formula	symmetry	method	result
Ba7AgAu4	Cm	r²SCAN	number of electrons in occupied 5p states per Ba atom 6.0; centroid of the occupied Ba 5p PDOS (EF = 0) -14.48 eV; number of electrons in occupied 4d states per Ag atom 9.9; centroid of the occupied Ag 4d PDOS (EF = 0) -5.15 eV; number of electrons in occupied 5d states per Au atom 9.9; centroid of the occupied Au 5d PDOS (EF = 0) -4.69 eV
Sc5AgTe8	F-43m, cubic	r²SCAN+rVV10	number of electrons in occupied 5p states per Te atom 4.7; occupied Te 5p band center relative to the valence band maximum -2.15 eV
SnAgEr	P6_3mc, hexagonal	r²SCAN	number of electrons in occupied 5d states per Er atom 2.1; centroid of the occupied Er 5d PDOS (EF = 0) -2.67 eV; number of electrons in occupied 4d states per Ag atom 9.7; centroid of the occupied Ag 4d PDOS (EF = 0) -5.69 eV; number of electrons in occupied 5s states per Sn atom 1.4; centroid of the occupied Sn 5s PDOS (EF = 0) -8.08 eV
Ti2Zn2GaAl	P-6m2	r²SCAN	number of electrons in occupied 3d states per Ti atom 3.1; centroid of the occupied Ti 3d PDOS (EF = 0) -1.59 eV; number of electrons in occupied 3d states per Zn atom 9.9; centroid of the occupied Zn 3d PDOS (EF = 0) -7.80 eV; number of electrons in occupied 4s states per Ga atom 1.3; centroid of the occupied Ga 4s PDOS (EF = 0) -7.29 eV
Tc2ScO8Cl	P-3m1, trigonal	r²SCAN	number of electrons in occupied 3d states per Sc atom 1.1; occupied Sc 3d band center relative to the valence band maximum -3.53 eV; number of electrons in occupied 4d states per Tc atom 4.2; occupied Tc 4d band center relative to the valence band maximum -5.31 eV; number of electrons in occupied 2p states per O atom 4.6; occupied O 2p band center relative to the valence band maximum -3.01 eV
Fe13Si3	Pm-3m, cubic	r²SCAN	number of electrons in occupied 3d states per Fe atom 6.8; centroid of the occupied Fe 3d PDOS (EF = 0) -2.59 eV; number of electrons in occupied 3p states per Si atom 3.3; centroid of the occupied Si 3p PDOS (EF = 0) -4.70 eV
Ni21Yb2B6	Fm-3m, cubic	r²SCAN	number of electrons in occupied 5d states per Yb atom 2.7; centroid of the occupied Yb 5d PDOS (EF = 0) -3.42 eV; number of electrons in occupied 4f states per Yb atom 13.4; centroid of the occupied Yb 4f PDOS (EF = 0) -1.35 eV; number of electrons in occupied 3d states per Ni atom 8.8; centroid of the occupied Ni 3d PDOS (EF = 0) -2.07 eV
Sr8Au2Sn	C2/m	r²SCAN	number of electrons in occupied 5d states per Au atom 9.8; centroid of the occupied Au 5d PDOS (EF = 0) -4.69 eV; number of electrons in occupied 5s states per Sn atom 1.8; centroid of the occupied Sn 5s PDOS (EF = 0) -6.85 eV; number of electrons in occupied 5p states per Sn atom 4.4; centroid of the occupied Sn 5p PDOS (EF = 0) -1.47 eV
Ba4Te3F2	C2/m, monoclinic	r²SCAN+rVV10	number of electrons in occupied 2p states per F atom 5.7; occupied F 2p band center relative to the valence band maximum -4.90 eV
C24H34CoN2O10	P-1, triclinic	r²SCAN+rVV10	number of electrons in occupied 2p states per C atom 2.6; occupied C 2p band center relative to the valence band maximum -5.73 eV; number of electrons in occupied 2p states per O atom 4.7; occupied O 2p band center relative to the valence band maximum -4.91 eV
Co4Fe3V2	C2/m, monoclinic	r²SCAN	number of electrons in occupied 3d states per V atom 4.0; centroid of the occupied V 3d PDOS (EF = 0) -2.50 eV; number of electrons in occupied 3d states per Fe atom 6.7; centroid of the occupied Fe 3d PDOS (EF = 0) -3.18 eV; number of electrons in occupied 3d states per Co atom 7.7; centroid of the occupied Co 3d PDOS (EF = 0) -3.12 eV
Sn5Ga3	P4/mmm, tetragonal	r²SCAN	number of electrons in occupied 5p states per Sn atom 2.2; centroid of the occupied Sn 5p PDOS (EF = 0) -3.50 eV